- NaGeN (P6$_3$mc, hexagonal): r²SCAN+rVV10 magnetic moment per atom 0.00 Bohr magnetons per atom
- AgMn(SeO3)2 (P-1): DFT (r2SCAN) magnetic moment per atom 0.00 Bohr magnetons per atom
- RbWO3 (Pm-3m): DFT (r2SCAN) magnetic moment per atom 0.00 Bohr magnetons per atom
- SnTaS$_2$ (P6$_3$/mmc, hexagonal): r²SCAN+rVV10 magnetic moment per atom 0.00 Bohr magnetons per atom